Computed values

Compound; Space group; Case; Method; Remark; Result
Y,F-codoped polar orthorhombic Hf0.5Zr0.5O2 (Pca2₁) with Y on 6.25% of cation sites and F on 3.12% of anion sites; -; stress-free, one quasi-random Hf15Zr15Y2O62F2 cell, uniform polarization reversal with oxygen crossing the cation planes, through Pbcm; r2SCAN; not checked against measurements; "switching barrier E_b 153.0 meV per formula unit; E_reversed − E_initial (dopants fixed in place) 0.9 meV per formula unit; P_s = ΔP/2 along the c axis 66.4 μC/cm²"
clean W(110) surface; -; "bis(diethylamino)silane adsorbed on a full inhibitor layer of (dimethylamino)trimethylsilane (bound by SiMe3(NMe2) → SiC5H14N* + ½ H2; 2.0 per nm²), less one molecule per cell,, 1.48 nm² cell, gas at 10 Pa"; transition-state theory on optB88-vdW//r2SCAN+rVV10; "not checked against measurements; with estimated vibrations"; log10 θ_mol,eq (fractional, non-reactive) at 250 °C 0.0
gaseous InMe(acac)⁺; -; singlet, cation of: (acetylacetonato)(methyl)indium; ωB97X-D3(BJ); -; zero-point energy 4.080 eV
dried amorphous SiO2 substrate with exposed, strained silicon sites and 1.4 × 10¹⁴ free OH groups per cm²; -; C atom (bonded to H, O and C) of intact adsorbed MeCHO, coverage 0.69 per nm²; r2SCAN ΔSCF on r2SCAN+rVV10 geometries; "its lab check passed, but had no case like this; one small patch, and a learned potential made the glass; the surface is metastable, as it has a lower form; at best metastable, as a reacted form is lower; less sure, as electrons probably drifted into a level that the hole pulls down"; binding energy E_b of the carbon 1s level with respect to the vacuum level of the surface without adsorbates (calibrated to one measured line) 294.68 eV
Ir(111), with a quarter layer of O in fcc hollows (2×2); -; "I atom (bonded to H, and to Ir of the surface; donating an H bond to O) of intact adsorbed HI, coverage 0.98 per nm²"; PBEsol ΔSCF on r2SCAN+rVV10 geometries; "not checked against measurements; at best metastable, as a reacted form is lower"; chemical shift of the iodine 3d5/2 binding energy relative to iodine bonded to hydrogen in HI vapour, corrected by adding the work function of the adsorbate-free surface -1.23 eV
amorphous In-Ga-Zn oxide (In:Ga:Zn = 5:1:3); -; O atom (bonded to 2 In and 2 Zn at 2.00 to 2.18 Å), defect-free, quenched sample 1; r2SCAN with semicore states; "such values missed their lab check; a learned potential made the glass"; nuclear quadrupole coupling constant C_Q of ¹⁷O 1.02 MHz
P21/c monoclinic phase of HfO2 with Ca dopants at 6.25% of cation sites and charge-neutralizing O vacancies at 3.12% of sites; -; stress-free, one quasi-random Hf30Ca2O62 cell; LDA; -; "one third of the trace of the static dielectric tensor at fixed strain 16.9; minimum principal value of the static relative permittivity tensor at fixed strain 14.4; intermediate principal low-frequency dielectric constant at constant strain, ionic plus electronic 17.6; largest principal static dielectric constant at fixed strain 18.8"
aqueous cleavage of the Si-O bond of SiF3-OSi(CH3)3 (a cluster model of a silylated oxide or low-k film) by F⁻; -; 3 further explicit waters, etchant at 1 mol/L, associative path; PBE0-D3(BJ)/SMD//B3LYP-D4; "this method missed its lab check; the change with temperature is unreliable"; log10(k_Eyring/s⁻¹) per bond at 80 °C with 1 mol/L etchant 5.1
near-interfacial V_O in an amorphous Al2O3/InGa3Zn2O8 bilayer, both layers amorphous; -; 1.3 Å into the amorphous Al2O3 from interface 2, total charge 0, reaction: the O vacancy + H2 → 2 H on its cations; HISS; "one path at one site in one model; not checked against measurements"; "E_TS − E_IS 0.37 eV; reverse barrier 1.99 eV; ΔE = E_final − E_initial -1.62 eV"
HF2⁻-mediated Sn–O bond scission in the SnO2 model cluster Sn(OH)3-OSn(OH)3 in water; -; 3 further explicit waters, etchant at 1 mol/L, a path on which the metal first binds the new group; ωB97M-V/SMD//B3LYP-D4; "this method missed its lab check; the change with temperature is unreliable; the metal has fewer neighbors than in many solids, so may react far more easily than its film; the metal may hold too few waters; ωB97M-V's barriers on metals are below measured ones; forms with a further bridge, which can be much lower, were left out"; "Gibbs energy of activation at 80 °C taken as the largest increase from the reactants or any preceding minimum 43.6 kJ/mol; log10(k_Eyring/s⁻¹) per bond at 80 °C with 1 mol/L etchant 6.4"
surface reaction SiIN(C(CH3)(NCH3))(CH3)(ads) → Me-amd(ads) + SiI(ads) on δ-Ni2Si(100) (Ni termination, b < a < c); -; Me-amd: N,N'-dimethylacetamidinate; RPBE//rev-vdW-DF2; an adsorbate has partly split; forward barrier E_a,fwd, referenced to the adsorbed reactant 0.54 eV
amorphous Al2O3 with 7.2 OH per nm²; -; "reaction O-H* + MoCp2H2 → O-MoH2(C5H5)* + CpH (MoCp2H2 = bis(cyclopentadienyl)dihydridomolybdenum) at a full inhibitor layer of acetic acid (bound by AcOH + OH* → C2H3O2* + H2O; 5.4 per nm²), less one molecule per cell,, 1.11 nm² cell"; r2SCAN+rVV10; "an unconfirmed saddle; one patch of a glass that a learned potential made; the reference layer relaxed to a lower form; the slab has a lower form"; "d_TS(H–C), reacting atoms 1.37 Å; d_TS(Mo–O), reacting atoms 2.05 Å; d_TS(O–H), reacting atoms 1.26 Å; reacting Mo-C distance at the transition state, shortest of 5 2.74 Å; longest reacting Mo–C bond distance in the transition-state structure, of 5 3.94 Å"
interface model of orthorhombic HfO2(100) on a-SiO2; -; "O atom (bonded to 2 Si at 1.60 to 1.63 Å with an angle of 138°; 2.0 Å into the amorphous SiO2 from the interface) in a stack"; HSE06; one small model of the interface; ground-state IAO charge of O -0.93 e
elementary step Rh(CH3)Cl2* + H* → RhCl2* + CH4* on Rh(111); -; -; rev-vdW-DF2; -; "Rh-C separation at the saddle point for the dissociating bond 2.12 Å; forming C-H bond distance at the TS 1.67 Å; imaginary frequency of the transition state (magnitude, rigid slab) 702 cm⁻¹; net atomic Bader charges summed over the adsorbate in the transition state -0.32 e; change in forward activation energy on including zero-point energy 0.03 eV"
SiCl3I on the Si-terminated PtSi(011) surface (axes b < a < c); -; -; rev-vdW-DF2; -; "ΔZPE of adsorption 0.02 eV; net Bader charge of the adsorbate -0.01 e; adsorbate-induced work function change, one adsorbate per 1.58 nm² -0.09 eV; highest adsorbate normal-mode frequency (harmonic approximation) 578 cm⁻¹"
clean TiN(100) surface; -; "reaction [C2H5O]* + Ru(dmbd)(CO)3 → [C2H5O]Ru(dmbd)(CO)2* + CO (Ru(dmbd)(CO)3 = tricarbonyl(2,3-dimethylbutadiene)ruthenium) at a full inhibitor layer of ethanol (bound by EtOH → C2H5O* + ½ H2; 6.7 per nm²), less one molecule per cell,, 1.78 nm² cell"; rev-vdW-DF2//r2SCAN+rVV10; "not checked against measurements; a higher saddle may lie on the way; an unconfirmed saddle; its electronic state is in doubt"; activation barrier from the adsorbed state 2.89 eV
reduced-density amorphous InGaZnO4 (ρ = 5.24 g cm⁻³); -; O atom (bonded to 1 Ga and 2 Zn at 1.81 to 1.93 Å), defect-free, quenched sample 1; HSE06 on r2SCAN geometries; "such values missed their lab check; a learned potential made the glass"; nuclear quadrupole coupling constant C_Q of ¹⁷O 5.99 MHz
O vacancy near the interface of SiO2 on the (0001) and (000-1) faces of 4H-SiC; -; 2.5 Å into the amorphous SiO2 from interface 2, the C face, (000-1), of 4H-SiC against SiO2, at a site bonded to 2 Si, Fermi level at the VBM of 4H-SiC, against O2 molecules; r2SCAN; "one site in one model; not checked against measurements"; "ΔE_f, charge state +2 6.11 eV; ΔE_f, charge state +1 6.44 eV; ΔE_f, charge state 0 6.00 eV; ΔE_f, charge state -1 9.20 eV; ΔE_f, charge state -2 12.86 eV"
atomic I on Ru(0001); -; -; r2SCAN+rVV10//rev-vdW-DF2; the same calculation in rev-vdW-DF2 missed its lab check; "ΔE_ads (negative for stable adsorption) -3.90 eV; ΔE_form (ref. HI(g) and H2(g)) -2.81 eV"
SiH3Cl adsorbed on Si-terminated ZrSi2(021) (axes c < a < b); -; -; detailed balance with unit sticking on r2SCAN+rVV10//rev-vdW-DF2; the same calculation in rev-vdW-DF2 missed its lab check on binding energies; "log10(k_des/s⁻¹) at 200 °C 11.0; log10(k_des/s⁻¹) at 300 °C 11.8; log10(k_des/s⁻¹) at 400 °C 12.3"
bare Pnma-NiSi(010) (shortest cell edge along b); -; "surface Ni atom (bonded to 5 Si, and to Cl of the adsorbate; level with the adsorbate-free surface's top heavy atom) beside reacted SnCl4 (split into Cl2Sn (on Ni and Si) and 2 × Cl (on Si)), coverage 0.89 per nm²"; r2SCAN+rVV10; "the thin slab distorts; the surface is metastable, as it has a lower form; other products may be lower"; "shortest Ni–Si bond length 2.31 Å; largest bond length d(Ni–Si) 2.57 Å; bond length between surface Ni and adsorbate Cl 2.54 Å"
cubic platinum; No. 225; in shear on (110) along [001], other stresses relaxed; r2SCAN; "a lower, probably false magnetic state was set aside; past the first instability in r2SCAN"; shear-induced dilatation at 17.5% shear strain 2.3 %
saddle point for C migration into the Si-terminated (011) surface of IrSi; -; axes b < a < c, 1.3 C atoms/nm², between its most stable site on the surface and that up to 2.15 Å deep; rev-vdW-DF2; -; "frequency ν of the softer of the two C vibrations perpendicular to the diffusion path, host held fixed 451 cm⁻¹; vibrational wavenumber of C in the frozen host (upper of two modes normal to the path) 613 cm⁻¹"
gas-phase reaction GaCl2(Me-amd) → GaCl(Me-amd) + Cl; -; Me-amd: N,N'-dimethylacetamidinato; a collision-limit estimate on r2SCAN-D4//PBE0-D3(BJ); not checked against measurements; "common logarithm of an upper bound on the high-pressure-limit rate constant in s⁻¹ at 200 °C -30.8; common logarithm of an upper bound on the high-pressure-limit rate constant in s⁻¹ at 300 °C -22.4; common logarithm of an upper bound on the high-pressure-limit rate constant in s⁻¹ at 400 °C -16.6"